DFT results

WHfN2 (space group P-6m2), uniaxially strained by +3% along [1-100]; PET-OMat-S (machine-learned potential); E_strain 7.078 meV per atom; uniaxial stress (tension positive) 6.944 GPa
ordered AlSe0.5S0.5 (space group R3m); GW (G0W0@PBE); theoretical E_gap 2.18 eV
Si9C (space group Imm2), [001], [010] shear strain component = +4.5%; DFT-LDA; N(E) within ~0.2 eV of EF 0.043 states/eV per atom
AgLi3 (space group Fm-3m), under biaxial strain of +2.4% in the (001) plane; MACE-MPA-0 (machine-learned potential); E_strain 0.530 meV per atom; ⟨σ∥⟩ (tension positive) 0.271 GPa
ordered AlP0.5As0.5 (space group R3m); revPBE; theoretical lowest direct band-gap energy E_dir 2.303 eV
Mg2RbAsSe (space group I-4m2); PBEsol+D3; lowest optical phonon frequency at Γ (imaginary shown as negative) 43.23 1/cm
Sn2HfN4 (space group Pm); r2SCAN meta-GGA; hole effective mass (harmonic mean over directions) 1.562 m_0
Si3CGe2 (space group Cm); DFT (PBEsol); a-axis lattice constant 12.11 Å; cell length b 3.595 Å; unit cell dimension c 10.35 Å; ρ 3.942 g/cc; average nearest-neighbor distance ⟨dNN⟩ 2.100 Å; lattice parameter β (conventional cell) 115.4 deg
Al (space group Fm-3m); r2SCAN meta-GGA; N(E) within ~0.2 eV of EF 0.348 states/eV per atom; Fermi-surface average of vF 15.40 10⁵ m/s; arithmetic mean of the Voigt and Reuss shear moduli 45.90 GPa; polycrystalline Young's modulus (Hill) 118.3 GPa; elastic stiffness c11 146.3 GPa; elastic stiffness c12 66.84 GPa; vs lab value: shear modulus = 25 GPa (approximate), Young's modulus = 69 GPa (293 K), C11 = 107.3 GPa (fcc, single crystal), C12 = 61 GPa (fcc, single crystal, 298 K)
SnCSi6 (space group P-42m), +2.25% [001] uniaxial strain, lateral dimensions fixed; DFT (PBE); average nearest-neighbor distance ⟨dNN⟩ 2.194 Å; d_min(C–first shell) 2.046 Å; distance from C to its farthest first-shell neighbor 2.046 Å
Sr2RbAsI2 (space group P-6m2); DFT (PBEsol) (remark: doubtful); ε∞ (isotropic average) 5.319; n_avg (long-wavelength limit, mean over directions) 2.306
CoNi3Si8 (space group Cmmm), -0.8% uniaxial strain along [010]; GFN1-xTB (tight binding); E_strain 0.132 meV per atom; uniaxial stress (tension positive) -0.174 GPa